Q: What does rVV10 give for triclinic C₁₇H₁₃F₃O₅S (P1̄, #2) (at 1 GPa)?
A: The (V − V0)/V0 is -6.026 %.

Q: What does PBEsol give for tetragonal Fe₃Co₃Pd₂ (P4mm, #99) (at 9 GPa)?
A: The (V − V0)/V0 is -3.806 %.

Q: What does r²SCAN give for tetragonal Ga₂AsBi (I4̄2d, #122) (at 1.5 GPa)?
A: The (V − V0)/V0 is -2.510 %.

Task: estimate the r²SCAN result for rhombohedral Nb₃Mo₂Cu₂ (R3m, #160) (at 1.5 GPa).
Answer: (V − V0)/V0 -0.856 %

Q: What does r²SCAN give for Ti2V2C3 (R3m) (at 6 GPa)?
A: The (V − V0)/V0 is -2.593 %.

Q: What does rev-vdW-DF2 give for hexagonal Mo₃VS₈ (P6̄m2, #187) (at 1.5 GPa)?
A: The (V − V0)/V0 is -2.998 %.

Q: What does PBEsol give for tetragonal MnS (manganous sulfide) (P4₂/mnm, #136) (at 7.5 GPa)?
A: The (V − V0)/V0 is -14.45 %.

Task: estimate the HSE06 result for rhombohedral KTlI₂ (R3̄m, #166) (at 6 GPa).
Answer: (V − V0)/V0 -22.84 %

Q: What does PBEsol give for tetragonal YCu₂AlGa (I4mm, #107) (at 5 GPa)?
A: The (V − V0)/V0 is -4.410 %.

Task: estimate the HSE06+D3 result for urea (CH₄N₂O) (at 4 GPa).
Answer: (V − V0)/V0 -13.46 %

Task: estimate the r²SCAN+D3(BJ) result for trigonal TaW₂S₂Se₄ (P3m1, #156) (at 4 GPa).
Answer: (V − V0)/V0 -6.660 %

Task: estimate the r²SCAN result for tetragonal PbSnZnSe₃ (I4mm, #107) (at 2 GPa).
Answer: (V − V0)/V0 -4.487 %

Q: What does r²SCAN+D3(BJ) give for triclinic C₁₈H₁₀Te₄ (P1̄, #2) (at 3 GPa)?
A: The (V − V0)/V0 is -14.25 %.

Q: What does PBEsol give for wurtzite lithium bromide (at 4.5 GPa)?
A: The (V − V0)/V0 is -14.29 %.

Task: estimate the r²SCAN result for Ga7P2Bi2Sb3 (R3m) (at 8 GPa).
Answer: (V − V0)/V0 -10.57 %

Task: estimate the r²SCAN result for tetragonal In₅SbAs₄ (I4/mmm, #139) (at 2 GPa).
Answer: (V − V0)/V0 -2.754 %

Q: What does r²SCAN+rVV10 give for trigonal Pb₇SiC₄ (P3m1, #156) (at 2 GPa)?
A: The (V − V0)/V0 is -4.157 %.

Task: estimate the r²SCAN result for tetragonal RuCu₃Ga₅ (I4̄m2, #119) (at 10 GPa).
Answer: (V − V0)/V0 -7.140 %

Q: What does r²SCAN give for GeBi2Se2Te2 (R-3m) (at 4 GPa)?
A: The (V − V0)/V0 is -7.998 %.

Task: estimate the rVV10 result for triclinic C₁₉H₁₅NO₆S₄ (P1̄, #2) (at 0.5 GPa).
Answer: (V − V0)/V0 -3.554 %

Task: estimate the PBEsol result for Ir2Co7Ni (P3m1) (at 10 GPa).
Answer: (V − V0)/V0 -3.660 %

Task: estimate the r²SCAN result for Mo2V2C3 (R3m) (at 4 GPa).
Answer: (V − V0)/V0 -1.321 %

Task: estimate the PBEsol result for trigonal Ca₃FeNb₂O₉ (P3̄m1, #164) (at 12 GPa) (remark: doubtful: the cells may be in different spin or electronic states, so their differences needn't come from the stated change).
Answer: (V − V0)/V0 -10.60 %

Task: estimate the r²SCAN+D3(BJ) result for C8H7NO2 (P21) (at 0.5 GPa).
Answer: (V − V0)/V0 -5.866 %

Task: estimate the r²SCAN+D3(BJ) result for tetragonal NS₂ (P4₂nm, #102) (at 4 GPa).
Answer: (V − V0)/V0 -14.95 %

Task: estimate the HSE06 result for tetragonal SrSnO3 (I4/mcm) (at 1.5 GPa).
Answer: (V − V0)/V0 -0.903 %

Q: What does r²SCAN give for tetragonal Ba₂In₇Sn (P4̄m2, #115) (at 1 GPa)?
A: The (V − V0)/V0 is -2.307 %.

Q: What does PBEsol give for tetragonal Ba₂CoPtN (P4/mmm, #123) (at 4 GPa)?
A: The (V − V0)/V0 is -4.913 %.

Task: estimate the HSE06 result for hexagonal Lu₃CuGeS₇ (P6₃, #173) (at 5 GPa).
Answer: (V − V0)/V0 -6.912 %

Q: What does r²SCAN give for InGa5P2Sb4 (P3m1) (at 3 GPa)?
A: The (V − V0)/V0 is -4.616 %.

Q: What does r²SCAN give for trigonal Ba₃MnSb₂O₆ (P3̄m1, #164) (at 3 GPa)?
A: The (V − V0)/V0 is -3.496 %.

Q: What does r²SCAN give for tetragonal Y₆Ru₄ZnCd (P4/mmm, #123) (at 1 GPa)?
A: The (V − V0)/V0 is -1.160 %.